silicon diffusion along the Σ=5 (001) twist boundary of face-centred cubic Ir
functional: r2SCAN
remark: this method missed its lab check; may depend on the cell's width
migration barrier of the Si interstitial or interstitialcy (along [310]): 2.44 eV
migration barrier of the Si interstitial or interstitialcy (along [-130]): 2.44 eV

Si diffusion along the Σ5 (210)[001] symmetric tilt grain boundary in bcc Mo
functional: RPBE
remark: the same calculation in r2SCAN missed its lab check; may depend on the cell's width
migration barrier of the Si interstitial or interstitialcy (along [1-20]): 2.06 eV